DFT results

triclinic C6H8Na2O11S2 in P-1, no. 2 by r²SCAN+rVV10 → electron DOS effective mass 6.5 mₑ, electron effective density of states (Nc) at room temperature 4.2e+20 cm^-3, splitting between the lowest and second-lowest conduction bands 0.17 eV, m_h* 6.5 mₑ, valence band DOS mass 7.7 mₑ, N_V (300 K) 5.4e+20 cm^-3
orthorhombic Ni6Zn5Ge in Cmmm, no. 65 by r2SCAN meta-GGA → germanium electric field gradient (V_zz) 1.28 ×10²¹ V/m², EFG asymmetry (Ge) 0.94, Ge NQCC (absolute value) 6.08 MHz, highest Ge NQR frequency 0.937 MHz
tetragonal Sr2MnRhO6 in I4/m, no. 87 by r2SCAN meta-GGA → avg. spin mag. moment per Mn (own + induced) 4.09 Bohr magnetons
tetragonal ordered Ta0.1Nb0.9 in P4/mmm, no. 123 by r2SCAN meta-GGA (remark: metallic, and in good metals electrons carry most of the heat) → bulk-to-shear modulus ratio 6.90, P-wave velocity V_P 4.75 km s⁻¹, transverse sound velocity 1.66 km s⁻¹, average sound speed v_avg 1.88 km s⁻¹, θ_D 214 K, κ_min 0.65 W m⁻¹ K⁻¹ [experiment: Ta0.1Nb0.9 (alloy, Im-3m): Debye temperature 271 K]